## amorphous Sc0.9B0.1O1.5 on GaSb
r2SCAN with hybrid band edges results
remark: a learned potential made the glass; this method failed its lab check
electron barrier: 2.213 eV
hole barrier: 3.32 eV